First-principles data

* TaTiV2O8 (#8), -3% biaxial strain in the (001) plane: DFT-PBEsol largest spin moment on one atom 1.047 μB, mean in-plane stress, positive in tension -11.57 GPa